Compound & System & Theory & Remark & Result \\
\hline
Mo(C$_{6}$H$_{6}$)$_{2}$(cr) & molecular crystal, space group Pa-3, 4 formula units per primitive cell, hypothetical packing copied from the Cr analogue & rev-vdW-DF2 & this method missed its lab check on differences between like compounds; melting and decomposition are ignored; this method overstates metal-organics' vapor pressures, on average over tenfold; the crystal wasn't fully relaxed; this functional's sublimation energies depend on the pseudopotentials & common logarithm of the equilibrium vapor pressure in Pa at 25 °C -2.2; common logarithm of the equilibrium vapor pressure in Pa at 75 °C 0.1; common logarithm of the equilibrium vapor pressure in Pa at 125 °C 1.9; common logarithm of the equilibrium vapor pressure in Pa at 175 °C 3.2; T$_{sub}$(P$_{vap}$ = 1 Torr) 407 K \\
Ru$_{3}$(CO)$_{12}$(cr) & molecular crystal, SG P21/c, 4 f.u./primitive cell & r²SCAN-D4//rev-vdW-DF2 & the same calculation in rev-vdW-DF2 missed its lab check on differences between like compounds; melting and decomposition are ignored; this method overstates metal-organics' vapor pressures, on average over tenfold & common logarithm of the equilibrium vapor pressure in Pa at 0 °C -2.4; common logarithm of the equilibrium vapor pressure in Pa at 25 °C -0.6; common logarithm of the equilibrium vapor pressure in Pa at 50 °C 0.9; common logarithm of the equilibrium vapor pressure in Pa at 100 °C 3.3; T$_{sub}$(P$_{vap}$ = 1 Torr) 346 K \\
W(C$_{6}$H$_{6}$)$_{2}$(cr) & molecular crystal, space group Pa-3, 4 formula units per primitive cell, hypothetical packing copied from the Cr analogue & rev-vdW-DF2 & this method missed its lab check on differences between like compounds; melting and decomposition are ignored; this method overstates metal-organics' vapor pressures, on average over tenfold; the crystal wasn't fully relaxed; this functional's sublimation energies depend on the pseudopotentials & common logarithm of the equilibrium vapor pressure in Pa at 25 °C -2.7; common logarithm of the equilibrium vapor pressure in Pa at 100 °C 0.7; common logarithm of the equilibrium vapor pressure in Pa at 150 °C 2.2; common logarithm of the equilibrium vapor pressure in Pa at 200 °C 3.5; T$_{sub}$(P$_{vap}$ = 1 Torr) 419 K \\
Zr(BH$_{4}$)$_{4}$(cr) & 1 formula unit per primitive cell of the P-43m molecular crystal & rev-vdW-DF2 & this method missed its lab check on differences between like compounds; melting and decomposition are ignored; the crystal has an imaginary mode; this functional's sublimation energies depend on the pseudopotentials & common logarithm of the equilibrium vapor pressure in Pa at -25 °C 0.2; common logarithm of the equilibrium vapor pressure in Pa at 25 °C 2.4; common logarithm of the equilibrium vapor pressure in Pa at 75 °C 3.9; T$_{sub}$(P$_{vap}$ = 1 Torr) 291 K \\
solid CH3BCl5NSi (SMILES CN(B(Cl)Cl)[Si](Cl)(Cl)Cl) & molecular crystal, SG P21/m, 2 f.u./primitive cell & rev-vdW-DF2 & this method missed its lab check on differences between like compounds; melting and decomposition are ignored; this functional's sublimation energies depend on the pseudopotentials & common logarithm of the equilibrium vapor pressure in Pa at 0 °C 0.3; common logarithm of the equilibrium vapor pressure in Pa at 25 °C 1.5; common logarithm of the equilibrium vapor pressure in Pa at 50 °C 2.6; common logarithm of the equilibrium vapor pressure in Pa at 100 °C 4.3; T$_{sub}$(P$_{vap}$ = 1 Torr) 311 K \\
solid C8H20Sb2 (SMILES C[CH2][Sb]([CH2]C)[Sb]([CH2]C)[CH2]C) & molecular crystal, space group P-1, 2 formula units per primitive cell & r²SCAN+rVV10//rev-vdW-DF2 & the same calculation in rev-vdW-DF2 missed its lab check on differences between like compounds; melting and decomposition are ignored; the crystal's bond lengths may be wrong, to judge by measurements & common logarithm of the equilibrium vapor pressure in Pa at 25 °C -2.0; common logarithm of the equilibrium vapor pressure in Pa at 50 °C -0.5; common logarithm of the equilibrium vapor pressure in Pa at 100 °C 1.8; common logarithm of the equilibrium vapor pressure in Pa at 150 °C 3.6; T$_{sub}$(P$_{vap}$ = 1 Torr) 380 K \\
In$_{2}$I$_{6}$(cr) & P21/c molecular solid, 2 f.u. in each primitive cell, hypothetical packing borrowed from the analogous gallium compound & rev-vdW-DF2 & this method missed its lab check on differences between like compounds; melting and decomposition are ignored; the real compound may be bridged, and far less volatile; this functional's sublimation energies depend on the pseudopotentials & common logarithm of the equilibrium vapor pressure in Pa at 25 °C -5.2; common logarithm of the equilibrium vapor pressure in Pa at 150 °C 0.6; common logarithm of the equilibrium vapor pressure in Pa at 200 °C 2.1; common logarithm of the equilibrium vapor pressure in Pa at 250 °C 3.4; T$_{sub}$(P$_{vap}$ = 1 Torr) 473 K \\
Mo$_{2}$Cl$_{10}$(cr) & molecular crystal, space group Pnma, Z = 4 & PBE0-D4//rev-vdW-DF2 & the same calculation in rev-vdW-DF2 missed its lab check on differences between like compounds; melting and decomposition are ignored; the crystal's vibrations may need more k-points; the crystal's electronic state is unsure & common logarithm of the equilibrium vapor pressure in Pa at 25 °C 0.9; common logarithm of the equilibrium vapor pressure in Pa at 50 °C 2.0; common logarithm of the equilibrium vapor pressure in Pa at 100 °C 3.7; common logarithm of the equilibrium vapor pressure in Pa at 150 °C 5.0; T$_{sub}$(P$_{vap}$ = 1 Torr) 326 K \\
solid Sn(StBu)4 & molecular crystal, SG P-421c, 2 f.u./primitive cell & r²SCAN+rVV10//rev-vdW-DF2 & the same calculation in rev-vdW-DF2 missed its lab check on differences between like compounds; melting and decomposition are ignored & common logarithm of the equilibrium vapor pressure in Pa at 25 °C -5.8; common logarithm of the equilibrium vapor pressure in Pa at 150 °C 1.1; common logarithm of the equilibrium vapor pressure in Pa at 200 °C 2.8; common logarithm of the equilibrium vapor pressure in Pa at 250 °C 4.2; T$_{sub}$(P$_{vap}$ = 1 Torr) 452 K \\
solid Cu(OAc) & chain structure, space group P21/m, 4 formula units per primitive cell & r²SCAN-D4//rev-vdW-DF2 & the same calculation in rev-vdW-DF2 missed its lab check on differences between like compounds; melting and decomposition are ignored; this method overstates metal-organics' vapor pressures, on average over tenfold; a free molecule has an imaginary mode & common logarithm of the equilibrium vapor pressure in Pa at 25 °C -10.9; common logarithm of the equilibrium vapor pressure in Pa at 150 °C -3.1; common logarithm of the equilibrium vapor pressure in Pa at 200 °C -1.2; common logarithm of the equilibrium vapor pressure in Pa at 250 °C 0.4; T$_{sub}$(P$_{vap}$ = 1 Torr) 594 K \\
solid Ga(PMe3)ClH2 & molecular crystal, space group P21, 2 formula units per primitive cell & r²SCAN-D4//rev-vdW-DF2 & the same calculation in rev-vdW-DF2 missed its lab check on differences between like compounds; melting and decomposition are ignored; this method overstates metal-organics' vapor pressures, on average over tenfold & common logarithm of the equilibrium vapor pressure in Pa at 25 °C 0.0; common logarithm of the equilibrium vapor pressure in Pa at 75 °C 2.2; common logarithm of the equilibrium vapor pressure in Pa at 125 °C 3.8; T$_{sub}$(P$_{vap}$ = 1 Torr) 346 K \\
solid Ga2(C7H13N2)2(Me)4 (C7H13N2 has SMILES CC(C)[N-]C1=NCCC1) & P21/c molecular solid, 2 f.u. in each primitive cell, hypothetical packing borrowed from the analogous aluminum compound & rev-vdW-DF2 & this method missed its lab check on differences between like compounds; melting and decomposition are ignored; this method overstates metal-organics' vapor pressures, on average over tenfold; this functional's sublimation energies depend on the pseudopotentials & common logarithm of the equilibrium vapor pressure in Pa at 25 °C -0.7; common logarithm of the equilibrium vapor pressure in Pa at 75 °C 2.1; common logarithm of the equilibrium vapor pressure in Pa at 125 °C 4.2; T$_{sub}$(P$_{vap}$ = 1 Torr) 349 K \\
solid Ga(thf)Cl3 & molecular crystal, SG P21/m, 2 f.u./primitive cell & PBE0-D4//rev-vdW-DF2 & the same calculation in rev-vdW-DF2 missed its lab check on differences between like compounds; melting and decomposition are ignored; this method overstates metal-organics' vapor pressures, on average over tenfold & common logarithm of the equilibrium vapor pressure in Pa at 25 °C -0.5; common logarithm of the equilibrium vapor pressure in Pa at 50 °C 0.7; common logarithm of the equilibrium vapor pressure in Pa at 100 °C 2.6; common logarithm of the equilibrium vapor pressure in Pa at 150 °C 4.0; T$_{sub}$(P$_{vap}$ = 1 Torr) 360 K \\
solid Ni(C6H14PSe2)2 (C6H14PSe2 has SMILES CC(C)P(=[Se])([Se-])C(C)C) & molecular crystal, SG P21/c, 2 f.u./primitive cell & r²SCAN+rVV10//rev-vdW-DF2 & the same calculation in rev-vdW-DF2 missed its lab check on differences between like compounds; melting and decomposition are ignored; a very soft mode may overstate the entropy and pressure & common logarithm of the equilibrium vapor pressure in Pa at 25 °C -10.0; common logarithm of the equilibrium vapor pressure in Pa at 200 °C 0.7; common logarithm of the equilibrium vapor pressure in Pa at 250 °C 2.4; common logarithm of the equilibrium vapor pressure in Pa at 300 °C 3.9; T$_{sub}$(P$_{vap}$ = 1 Torr) 513 K \\
solid C3H9B3Cl3N3 (SMILES CN1B(Cl)N(C)B(Cl)N(C)B1Cl) & molecular crystal, space group P-1, 4 formula units per primitive cell & r²SCAN-D4//rev-vdW-DF2 & the same calculation in rev-vdW-DF2 missed its lab check on differences between like compounds; melting and decomposition are ignored & common logarithm of the equilibrium vapor pressure in Pa at 25 °C 0.7; common logarithm of the equilibrium vapor pressure in Pa at 50 °C 1.9; common logarithm of the equilibrium vapor pressure in Pa at 100 °C 3.7; common logarithm of the equilibrium vapor pressure in Pa at 150 °C 5.1; T$_{sub}$(P$_{vap}$ = 1 Torr) 329 K \\
solid C4H14N2Si2 (SMILES CN(C)N1[SiH2]CC[SiH2]1) & molecular crystal, space group P21/c, 4 formula units per primitive cell & r²SCAN+rVV10//rev-vdW-DF2 & the same calculation in rev-vdW-DF2 missed its lab check on differences between like compounds; melting and decomposition are ignored & common logarithm of the equilibrium vapor pressure in Pa at -50 °C -1.1; common logarithm of the equilibrium vapor pressure in Pa at 0 °C 2.0; common logarithm of the equilibrium vapor pressure in Pa at 25 °C 3.2; common logarithm of the equilibrium vapor pressure in Pa at 50 °C 4.1; T$_{sub}$(P$_{vap}$ = 1 Torr) 275 K \\
solid C9H27PSi3 (SMILES C[Si](C)(C)P([Si](C)(C)C)[Si](C)(C)C) & molecular crystal, space group P21/c, 4 formula units per primitive cell & r²SCAN+rVV10//rev-vdW-DF2 & the same calculation in rev-vdW-DF2 missed its lab check on differences between like compounds; melting and decomposition are ignored & common logarithm of the equilibrium vapor pressure in Pa at 25 °C 0.5; common logarithm of the equilibrium vapor pressure in Pa at 75 °C 2.6; common logarithm of the equilibrium vapor pressure in Pa at 125 °C 4.3; T$_{sub}$(P$_{vap}$ = 1 Torr) 335 K \\
solid Sn(OCH2tBu)2 & molecules joined by long bonds, space group P1, 2 formula units per primitive cell & PBE0-D4//rev-vdW-DF2 & the same calculation in rev-vdW-DF2 missed its lab check on differences between like compounds; melting and decomposition are ignored; this method overstates metal-organics' vapor pressures, on average over tenfold; the molecule's bonding changes as it leaves the crystal & common logarithm of the equilibrium vapor pressure in Pa at 25 °C -10.1; common logarithm of the equilibrium vapor pressure in Pa at 225 °C 1.3; common logarithm of the equilibrium vapor pressure in Pa at 275 °C 2.8; common logarithm of the equilibrium vapor pressure in Pa at 325 °C 4.0; T$_{sub}$(P$_{vap}$ = 1 Torr) 525 K \\
solid Ga(dmae)2Cl & molecular crystal, space group Pna21, 4 formula units per primitive cell, an ordered model of a disordered crystal & r²SCAN-D4//rev-vdW-DF2 & the same calculation in rev-vdW-DF2 missed its lab check on differences between like compounds; melting and decomposition are ignored; this method overstates metal-organics' vapor pressures, on average over tenfold & common logarithm of the equilibrium vapor pressure in Pa at 25 °C -1.1; common logarithm of the equilibrium vapor pressure in Pa at 75 °C 1.3; common logarithm of the equilibrium vapor pressure in Pa at 125 °C 3.1; common logarithm of the equilibrium vapor pressure in Pa at 175 °C 4.5; T$_{sub}$(P$_{vap}$ = 1 Torr) 369 K \\
solid Co(C7H10N2)2(C8H5F3NO)2 (C7H10N2 has SMILES CN(C)c1ccncc1, C8H5F3NO has SMILES [O-]C(=Cc1ccccn1)C(F)(F)F) & 1 formula unit per primitive cell of the P-1 molecular crystal & r²SCAN+rVV10//rev-vdW-DF2 & the same calculation in rev-vdW-DF2 missed its lab check on differences between like compounds; melting and decomposition are ignored; a free molecule has an imaginary mode; a very soft mode may overstate the entropy and pressure & common logarithm of the equilibrium vapor pressure in Pa at 25 °C -20.4; common logarithm of the equilibrium vapor pressure in Pa at 275 °C -1.3; common logarithm of the equilibrium vapor pressure in Pa at 325 °C 0.6; common logarithm of the equilibrium vapor pressure in Pa at 375 °C 2.2; T$_{sub}$(P$_{vap}$ = 1 Torr) 645 K \\
BF$_{3}$(cr) & molecular crystal, SG P-1, 8 f.u./primitive cell & PBE0-D4//rev-vdW-DF2 & the same calculation in rev-vdW-DF2 missed its lab check on differences between like compounds; melting and decomposition are ignored & common logarithm of the equilibrium vapor pressure in Pa at -200 °C -5.8; common logarithm of the equilibrium vapor pressure in Pa at -150 °C 1.9; common logarithm of the equilibrium vapor pressure in Pa at -100 °C 5.0; common logarithm of the equilibrium vapor pressure in Pa at 25 °C 8.1; T$_{sub}$(P$_{vap}$ = 1 Torr) 126 K \\
solid Zn(Et)2 & molecular crystal, SG I41md, 2 f.u./primitive cell & r²SCAN-D4//rev-vdW-DF2 & the same calculation in rev-vdW-DF2 missed its lab check on differences between like compounds; melting and decomposition are ignored; this method overstates metal-organics' vapor pressures, on average over tenfold & common logarithm of the equilibrium vapor pressure in Pa at -75 °C -2.7; common logarithm of the equilibrium vapor pressure in Pa at -25 °C 0.9; common logarithm of the equilibrium vapor pressure in Pa at 25 °C 3.3; T$_{sub}$(P$_{vap}$ = 1 Torr) 271 K \\
solid Zn2(C5Me5)2 & molecular crystal, space group P-1, 2 formula units per primitive cell & r²SCAN-D4//rev-vdW-DF2 & the same calculation in rev-vdW-DF2 missed its lab check on differences between like compounds; melting and decomposition are ignored; this method overstates metal-organics' vapor pressures, on average over tenfold; a very soft mode may overstate the entropy and pressure & common logarithm of the equilibrium vapor pressure in Pa at 25 °C -2.2; common logarithm of the equilibrium vapor pressure in Pa at 100 °C 1.9; common logarithm of the equilibrium vapor pressure in Pa at 150 °C 3.8; common logarithm of the equilibrium vapor pressure in Pa at 200 °C 5.3; T$_{sub}$(P$_{vap}$ = 1 Torr) 378 K \\
solid Cu(tfac)2 & 1 formula unit per primitive cell of the P-1 molecular crystal & r²SCAN+rVV10//rev-vdW-DF2 & the same calculation in rev-vdW-DF2 missed its lab check on differences between like compounds; melting and decomposition are ignored; a very soft mode may overstate the entropy and pressure & common logarithm of the equilibrium vapor pressure in Pa at 25 °C -6.5; common logarithm of the equilibrium vapor pressure in Pa at 75 °C -2.9; common logarithm of the equilibrium vapor pressure in Pa at 125 °C -0.3; common logarithm of the equilibrium vapor pressure in Pa at 175 °C 1.8; T$_{sub}$(P$_{vap}$ = 1 Torr) 457 K \\